First-principles data

r2SCAN+rVV10 run on β-Si3N4(0001) facet functionalized with F at 6.0/nm² and NH at 6.0/nm², ligand transfer F* + SiCl4 → Cl* + SiFCl3, which hands Cl to a top Si atom (originally bonded to 3 N and 1 F), 1.50 nm² surface cell finished: Bader charge of the reacting F atom at the transition state = -0.91 e, Bader charge of the reacting Cl atom at the transition state = -0.72 e
RPBE + transition-state theory with r2SCAN vibrations run on Hf adatom on HfSi2(001) (C49 structure, Hf/Si termination), bulk-truncated surface (remark: the same calculation in r2SCAN missed its lab check on pure metals' adatoms; its lowest form is Hf on Si's site plus Si adatom; a lower path may exist; uses lower magnetic states in which it wasn't relaxed; this ideal face wouldn't be stable in equilibrium) finished: log10 of the defect's own diffusion coefficient in cm²/s at 300 °C (across [100]) = -27.9, log10 of the surface mass-transport diffusivity δD in cm³/s at 100 °C (across [100], stoichiometric crystal) = -75.8, log10 of the surface mass-transport diffusivity δD in cm³/s at 300 °C (across [100], stoichiometric crystal) = -52.2, log10 of the surface mass-transport diffusivity δD in cm³/s at 400 °C (across [100], stoichiometric crystal) = -45.6
LC-ωPBE-D3(BJ)/SMD//B3LYP-D4 run on aqueous oxidation of the Si-Si bond of SiH3-SiH3 (a cluster model of silicon) by peracetic acid with HF, 3 additional explicit water molecules, 1 M preassociated etchant, single-step oxidation (remark: this method missed its lab check) finished: Gibbs energy of the reactant complex relative to the separated reactants (25 °C) = 22.2 kJ/mol, Gibbs energy of the transition state relative to the separated reactants (2 Si-O bonds form, Si-Si breaks, O-O breaks and 4 H transfers, 25 °C) = 135.1 kJ/mol, Gibbs energy of the product complex relative to the separated reactants (25 °C) = -474.3 kJ/mol
HSE06 run on beta-gallium oxide in No. 12, Ga-site Rh, lowest-energy configuration for each charge state (remark: the supercell may bias an open shell's anisotropy; not checked against measurements) finished: slope of the formation energy with tensile biaxial strain in the (001) plane (charge +2, Fermi level at the valence band top) = -24 meV/%, slope of the formation energy with tensile strain under uniaxial stress along [100] (charge +2, Fermi level at the valence band top) = 15 meV/%